First-principles data

Task: estimate the RPBE result for Ru-doped Σ11 (113)[1-10] symmetric tilt grain boundary in bcc Mo (one solute per 0.99 nm² of boundary area) (remark: only its sign in r2SCAN was checked against measurements).
Answer: change in Griffith work of interfacial separation per solute atom (Rice-Wang, negative if embrittling), solute at the energetically preferred site on either fracture surface 0.03 eV

Q: What does r2SCAN give for Zn at the Σ11 (332)[1-10] symmetric tilt grain boundary in fcc Cu (one solute atom per 1.20 nm²) (remark: only its sign was checked against measurements)?
A: The change in Griffith work of interfacial separation per solute atom (Rice-Wang, negative if embrittling), solute at the energetically preferred site on either fracture surface is -0.15 eV and the solute-induced change in work of separation, with the solute at its most stable site on either fracture surface is -0.02 J m-2.